Simulation summary

## bare W(110), reaction C4H11O3Si* + H2 → Si(nBu)(OH)3 + H* at a full inhibitor layer of butyltrihydroxysilane (bound by Si(nBu)(OH)3 → SiC4H11O3* + ½ H2; 5.4 per nm²), 1.48 nm² cell
r²SCAN+rVV10 results
Bader charge of the reacting Si atom at the transition state: 3.21 e

## amorphous HfO2 with 6.7 OH/nm², reaction O-[C4H12NSi]* + Hf(OiPr)4 → O-Hf(OiPr)3* + [C4H12NSi]OiPr (Hf(OiPr)4 = tetraisopropoxohafnium) at a full inhibitor layer of bis(dimethylamino)dimethylsilane (bound by SiMe2(NMe2)2 + H* → SiC4H12N* + C2H7N; 1.7 per nm²), less one molecule per cell,, slab cell with a surface area of 1.19 nm²
r²SCAN+rVV10 results
remark: one patch of a glass that a learned potential made
Bader charge of the reacting Si atom at the transition state: 3.09 e
Bader charge of the reacting Hf atom at the transition state: 2.66 e

## amorphous SiO2 with 4.1 OH/nm², reaction O-[C3H9Si]* + Cu(hfac)2 → O-Cu(hfac)* + [C3H9Si]hfac (Cu(hfac)2 = bis(hexafluoroacetylacetonato)copper) at a full inhibitor layer of (dimethylamino)trimethylsilane (bound by SiMe3(NMe2) + H* → SiC3H9* + C2H7N; 2.8 per nm²), slab cell with a surface area of 1.45 nm²
r²SCAN+rVV10 results
remark: one patch of a glass that a learned potential made; the slab has a lower form
Bader charge of the reacting Si atom at the transition state: 2.92 e
Bader charge of the reacting Cu atom at the transition state: 1.27 e

## unpassivated (111)-oriented CoSi2 with a terminal Si-Co-Si trilayer, reaction [C4H9S]* + MoCl5 → Cl* + [C4H9S]MoCl4 at a full inhibitor layer of butanethiol (bound by BuSH → C4H9S* + H*; 3.6 per nm²), slab cell with a surface area of 1.10 nm²
r²SCAN+rVV10 results
Bader charge of the reacting Si atom at the transition state: 0.87 e
Bader charge of the reacting S atom at the transition state: -0.67 e
Bader charge of the reacting Mo atom at the transition state: 1.68 e
Bader charge of the reacting Cl atom at the transition state: -0.69 e

## Si3N4 (amorphous, 4.3 F and 4.3 NH per nm² of surface), reaction Ru(dmbd)(CO)3 → RuC9H10O3* (in which the surface's Si-N bond parts; Ru(dmbd)(CO)3 = tricarbonyl(2,3-dimethylbutadiene)ruthenium), slab cell with a surface area of 1.16 nm²
r²SCAN+rVV10 results
remark: one patch of a glass that a learned potential made; the slab has a lower form
Bader charge of the reacting Si atom at the transition state: 3.20 e
Bader charge of the reacting N atom at the transition state: -1.71 e
Bader charge of the reacting C atom at the transition state: 0.86 e
Bader charge of the reacting O atom at the transition state: -1.35 e

## fully H-covered 4H-SiC(0001) with one adatom on each top Si site, reaction Si-H* + MoF6 → Si-MoF5* + HF, slab cell with a surface area of 0.98 nm²
r²SCAN+rVV10 results
remark: its electronic state is in doubt; on the hexagonally stacked one of this polytype's two terraces
Bader charge of the reacting Si atom at the transition state: 2.15 e
Bader charge of the reacting H atom at the transition state: 0.58 e
Bader charge of the reacting Mo atom at the transition state: 2.83 e
Bader charge of the reacting F atom at the transition state: -0.70 e